Q: What does HSE06 give for N on Se's site in CdGaSbSe [R3m]?
A: The acceptor ionization energy (0/-) is 0.03 eV and the (0/-) thermodynamic transition level below the conduction band edge is 0.94 eV.

Task: estimate the r2SCAN with HSE06 band edges result for Cu_i in orthorhombic Cu2GeS3 (copper germanium sulfide) [Imm2, orthorhombic].
Answer: (+/0) thermodynamic transition level above the valence band edge 0.62 eV and donor ionization energy (+/0) 0.02 eV

Task: estimate the r2SCAN with HSE06 band edges result for Ge on As's site in PtSi3As2 [P1] (site 1a at 0.44 0.69 0.31).
Answer: acceptor ionization energy (0/-) 0.01 eV and (0/-) thermodynamic transition level below the conduction band edge 0.75 eV

Q: What does HSE06 give for Al on Zn's site in CdZn3S4 [P-43m]?
A: The (+/0) thermodynamic transition level above the valence band edge is 2.91 eV and the donor ionization energy (+/0) is 0.03 eV.

Task: estimate the DD-RSH-CAM result for P_Si in tetragonal Cd3SiO5 (tricadmium silicate) [P4/nmm, tetragonal].
Answer: (+/0) thermodynamic transition level above the valence band edge 3.71 eV and donor ionization energy (+/0) 0.02 eV

Task: estimate the DD-RSH-CAM result for Ga on N's site in ScGa3N4 [Cm] (site 2a at 0.31 0 0.3) (remark: further charges may be stable).
Answer: acceptor ionization energy (0/-) 2.98 eV, (0/-) thermodynamic transition level below the conduction band edge 0.76 eV, (-/2-) thermodynamic transition level above the valence band edge 3.41 eV and (-/2-) thermodynamic transition level below the conduction band edge 0.34 eV

Task: estimate the r2SCAN with HSE06 band edges result for Li_i in monoclinic Li4SeO5 [C2/c, monoclinic] (remark: further charges may be stable).
Answer: (+/0) thermodynamic transition level above the valence band edge 3.60 eV and donor ionization energy (+/0) 1.21 eV

Task: estimate the r2SCAN+rVV10 with HSE06 band edges result for Fe_Ga in orthorhombic strontium gallium aluminum selenide Sr2GaAlSe5 [Cmc2_1, orthorhombic].
Answer: acceptor ionization energy (0/-) 1.44 eV and (0/-) thermodynamic transition level below the conduction band edge 0.83 eV

Q: What does r2SCAN with HSE06 band edges give for V_As in aktashite (Cu6Hg3As4S12) (9b site (0.17, 0.12, 0.99)) (remark: further charges may be stable)?
A: The (+/-) thermodynamic transition level above the valence band edge is 0.15 eV and the (+/-) thermodynamic transition level below the conduction band edge is 1.10 eV.

Q: What does DD-RSH-CAM give for Cl_Se in monoclinic OsSbSe [P2_1/c, monoclinic] (remark: further charges may be stable)?
A: The (+/0) thermodynamic transition level above the valence band edge is 0.84 eV, the donor ionization energy (+/0) is 0.78 eV, the acceptor ionization energy (0/-) is 1.03 eV and the (0/-) thermodynamic transition level below the conduction band edge is 0.59 eV.

Task: estimate the DD-RSH-CAM result for Se on P's site in SrGe2P2 [P42mc].
Answer: (+/0) thermodynamic transition level above the valence band edge 1.11 eV and donor ionization energy (+/0) 0.01 eV

Q: What does DD-RSH-CAM give for O_i in triclinic Ca2(Se2O5)(SeO3) [P-1, triclinic]?
A: The (0/2-) thermodynamic transition level above the valence band edge is 4.21 eV and the (0/2-) thermodynamic transition level below the conduction band edge is 2.49 eV.

Q: What does r2SCAN with HSE06 band edges give for O_Bi in tetragonal intermetallic Hf2RuPdBi2 [I-42d, tetragonal]?
A: The acceptor ionization energy (0/-) is 0.01 eV, the (0/-) thermodynamic transition level below the conduction band edge is 0.54 eV, the (-/2-) thermodynamic transition level above the valence band edge is 0.43 eV and the (-/2-) thermodynamic transition level below the conduction band edge is 0.12 eV.

Task: estimate the DD-RSH-CAM result for F_Te in trigonal ordered ZnTe0.5Se0.5 [P3m1, trigonal].
Answer: (+/-) thermodynamic transition level above the valence band edge 1.55 eV and (+/-) thermodynamic transition level below the conduction band edge 0.42 eV

Q: What does HSE06 give for interstitial C next to interstitial O in diamond cubic Si [Fd-3m]?
A: The (+/0) thermodynamic transition level above the valence band edge is 0.39 eV and the donor ionization energy (+/0) is 0.76 eV.

Q: What does HSE06 give for Al_Si in orthorhombic Ba4MgSi2N6 [Fddd, orthorhombic] (remark: further charges may be stable)?
A: The acceptor ionization energy (0/-) is 0.49 eV and the (0/-) thermodynamic transition level below the conduction band edge is 2.07 eV.